Simulation summary

At the DD-PBE0 on HSE06 geometries level, Cl on C's site next to Si on C's site in 4H-SiC (P63mc) (4H polytype, charge +2, spin 1/2, on the hexagonal site of C and the quasi-cubic site of C, about Cs symmetry, nucleus: Cl with 4 Si at 2.23 to 2.54 Å, part of the defect, 2.54 Å from the atom with the most spin) shows a CQ(³⁵Cl) of 9.62 MHz and a spin density integrated over the atom's Voronoi cell of 0.020 electrons.